r²SCAN+rVV10 gives tetrakis(ethylmethylamido)hafnium adsorbed on bare a-Al2O3 (1.11 nm² cell) (remark: crowded by its periodic images; includes a rearrangement of the surface; one patch of a glass that a learned potential made) a molecular adsorption energy (negative if bound) of -4.54 eV.